At the PBEsol+DMFT level, TiMnCrO₆ (titanium manganese chromium oxide) (space group #149) (remark: not the ground state) shows a largest persistent d-electron local moment in the paramagnet of 2.859 Bohr magnetons and a largest instantaneous d-electron local moment of 3.077 Bohr magnetons. At the r2SCAN meta-GGA level, AsO₈PSc₂ (space group #38) shows a ΔEf of -2.80 eV atom⁻¹. At the HSE06 hybrid DFT level, ScZrZn2 (space group Fm-3m) shows an electronic density of states near the Fermi level (within about 0.2 eV) of 0.597 states/eV per atom and an avg. Fermi velocity vF of 3.569 10⁵ m/s. At the DFT (PBEsol) level, a (001) thin film of Ce₂S₃ (cerous sulfide) (around 8 angstroms thick, outermost sulfur swapped out for selenium) shows a mean nearest-neighbor separation of 2.779 Å, a z_max − z_min of the atomic positions of 7.315 Å and a nearest-neighbour separation between a substitutional atom and the host film of 2.841 Å. According to r2SCAN meta-GGA, Ir substituting for Sr in SrCu2O2 (space group I41/amd) (10% Ir) has a total magnetic moment per cell of 3 Bohr magnetons. According to r2SCAN meta-GGA, a neutral Si_{Rh} center (5-fold site) in Ge₃Rh₆SiSr (space group #187) (cell size N_atoms = 33) has an average outward displacement of the defect's nearest neighbors of 0.141 Å and a largest displacement of a host atom of 0.358 Å. At the DFT (PBEsol) level, a (101) thin film of Sc₃CuAl₂ intermetallic (approx. thickness: 12 Å, orientation: {310} (parent cubic basis), substitution: Ga for outermost Al) shows a mean nearest-neighbor separation of 2.739 Å, a z_max − z_min of the atomic positions of 11.17 Å and a nearest-neighbour separation between a substitutional atom and the host film of 2.742 Å. At the DFT (PBEsol) level, a Pt_{Ag} center (site 3 of 5) in Ag₅In₃ intermetallic (space group #156) (site fraction 1/20) shows an electronic density of states near the Fermi level (within about 0.4 eV) of 0.338 states/eV per atom. According to r2SCAN meta-GGA, a (112̄0) slab of CaHgBr₂ (calcium mercury bromide) (space group #166) (8.3 Å slab) has a γ_surf of 0.20 J m⁻². According to r2SCAN meta-GGA, Cu₃PS₄ (copper(I) tetrathiophosphate) (space group #215) has a cell length a of 5.156 Å, a ρ of 4.239 g/cm³, a mean nearest-neighbor separation of 2.166 Å and a mean P–neighbor distance (4 nearest neighbors) of 2.098 Å. According to DFT (PBEsol), a (100) slab of VMn₂Al₅ intermetallic (space group #139) (9.5 Å slab) has an E_vac − EF of 4.53 eV. According to HSE03, a neutral V_{Se} center (next to 4 Ni) in Ni₅GaSe₈ (nickel gallium selenide) (space group #119) (cell size N_atoms = 28) has an electronic density of states near the Fermi level (within about 0.4 eV) of 0.456 states/eV per atom. At the DFT-LDA level, the (110) surface of NbNi (space group P4/mmm) (13.4 Å film) shows an E_vac − EF of 4.35 eV. According to DFT (PBEsol), Sc₆Cu₅Zn intermetallic (space group #65) has a ΔEf of -0.29 eV atom⁻¹. According to r2SCAN meta-GGA, Rb4CdZnSn2 (space group C2/m) has a cell length a of 8.571 Å, a lattice parameter b of 11.38 Å and a lattice constant c of 6.692 Å. At the HSE06 hybrid DFT level, the (100) surface of LaPtGe3 (space group I4mm) (4.5 Å film) shows an E_vac − EF of 4.32 eV.